DFT results

hexagonal GaN (gallium nitride) in P6$_{3}$/mmc, No. 194 / LDA / energy relative to the wurtzite structure: 584.4 meV/atom
hexagonal ZnTe (zinc telluride) in P6$_{4}$22, No. 181 / r²SCAN+D3(BJ) (remark: doubtful: it includes the strain energy of another functional's geometry) / energy relative to the wurtzite structure: 143.1 meV/atom
AlN in F-43m / LDA / energy relative to the wurtzite structure: 21.78 meV/atom
zinc-blende CuCl in F-43m, started as zinc blende / GFN1-xTB (tight binding) / energy relative to the wurtzite structure: -5.03 meV/atom
ZnO in P63/mmc / r²SCAN+rVV10 (remark: doubtful: it includes the strain energy of another functional's geometry) / energy relative to the wurtzite structure: 306.2 meV/atom
hexagonal InN (indium nitride) in P$\bar{6}$m2, No. 187 / GFN1-xTB (tight binding) (remark: doubtful: it relaxed to a cell whose proportions differ from the given one's by over 8%) / energy relative to the wurtzite structure: 372.1 meV/atom
hexagonal CdS (cadmium sulfide) in P$\bar{6}$m2, No. 187 / PBEsol (remark: doubtful: it includes the strain energy of another functional's geometry) / energy relative to the wurtzite structure: 293.7 meV/atom
cubic MnN (manganese mononitride) in Fm$\bar{3}$m, No. 225 / SevenNet-0 (machine-learned potential) (remark: not the ground state) / energy relative to the wurtzite structure: 2.67 meV/atom
ZnSe (zinc selenide) / PBE / energy relative to the wurtzite structure: -4.66 meV/atom
6H-ZnS in P63mc, started as P63mc (form 1) / PBE / energy relative to the wurtzite structure: -2.01 meV/atom
AlSb (aluminum antimonide) / PBEsol / energy relative to the wurtzite structure: -5.58 meV/atom
GaP (gallium phosphide) / LDA / energy relative to the wurtzite structure: -10.39 meV/atom